DFT results

Task: estimate the r2SCAN+rVV10 result for Ca8BiAs5 (I-4).
Answer: product of resistivity and electron mean free path along the least favourable axis 40.7 ×10⁻¹⁶ Ω m²

Task: estimate the r²SCAN result for orthorhombic intermetallic Pd3Au2Ga8 (No. 65).
Answer: ε″ (interband, 0.5 eV) 89, ε″ (interband, 0.75 eV) 73, ε″ (interband, 1 eV) 50, ε″ (interband, 1.25 eV) 32, ε″ (interband, 1.5 eV) 25 and ε″ (interband, 2 eV) 21

Task: estimate the r²SCAN result for tetragonal actinium zinc protactinium nitride (AcZnPa2N5) (No. 140).
Answer: V_zz at the Zn nucleus -5.03 ×10²¹ V/m², η of the EFG at Zn 0.00, magnitude of the Zn quadrupole coupling constant 14.9 MHz, max. NQR freq. (Zn) 4.46 MHz, V_zz at the Ac nucleus -15.5 ×10²¹ V/m² and η of the EFG at Ac 0.00

Task: estimate the r2SCAN+rVV10 result for monoclinic C3H5CuN4S (No. 14).
Answer: avg. Bader charge (Cu) 0.73 e, avg. Bader charge (C) 0.27 e, avg. Bader charge (N) -0.47 e, avg. Bader charge (H) 0.04 e and avg. Bader charge (S) 0.12 e

Task: estimate the r²SCAN result for hexagonal yttrium zirconium iron boride (YZrFe8B2) (No. 191).
Answer: ε′(633 nm) -0.74 and ε″(633 nm) 25

Q: What does r2SCAN+rVV10 give for C12H14O16Zn3 (P-1)?
A: The formation energy relative to the convex hull is 123 meV per atom, the atomization energy per atom is 4.82 eV atom⁻¹ and the D_calc is 2.45 g/cm³.

Task: estimate the r²SCAN result for perovskite samarium orthochromite.
Answer: antiferromagnetic ordering temperature in the absence of 4f moments 140 K, mean-field ordering temperature excluding 4f moments 196 K, Weiss constant θ without 4f-electron moments -208 K, bandwidth of the spin-wave dispersion 36 meV and maximum spin-wave velocity 12 km/s

Task: estimate the r2SCAN+rVV10 result for monoclinic silicon monoselenide (No. 5).
Answer: Si 3p contribution to N(E_F) in states per eV per Si atom 0.025 and Se 4p contribution to N(E_F) in states per eV per Se atom 0.022

Task: estimate the r²SCAN result for trigonal yttrium scandium copper germanide (YScCu2Ge2) (No. 164).
Answer: calculated electronic band gap 0.00 eV

Task: estimate the r²SCAN result for rhombohedral intermetallic SrCuAu4Ga2 (No. 166).
Answer: spectral width of the hyperbolic regime 0.20 eV and avg. Im ε_inter for λ from 800 to 2500 nm 30

Task: estimate the r2SCAN+rVV10 result for orthorhombic gold zirconium telluride (AuZrTe2) (No. 38).
Answer: Au 5d contribution to N(E_F) in states per eV per Au atom 0.12, Zr 4d contribution to N(E_F) in states per eV per Zr atom 0.63, Te 5s contribution to N(E_F) in states per eV per Te atom 0.011 and Te 5p contribution to N(E_F) in states per eV per Te atom 0.17

Q: What does r²SCAN give for hexagonal intermetallic SmPdZn (No. 189)?
A: The elastic modulus c11 is 125 GPa, the elastic modulus c12 is 69.8 GPa, the elastic modulus c13 is 78.6 GPa, the elastic modulus c33 is 121 GPa and the elastic modulus c44 is 34.0 GPa.